Simulation summary

1. cubic ZnPbSi (space group F-43m): PBEsol energy relative to the composition-weighted average of Zn2Si and Pb2Si in their Fm-3m forms 162.6 meV per atom
2. cubic ZnPb3Si2 (space group Pn-3m): PBEsol (remark: doubtful: the cell and its end members may not have kept one structure) energy relative to the composition-weighted average of Zn2Si and Pb2Si in their Fm-3m forms 135.8 meV per atom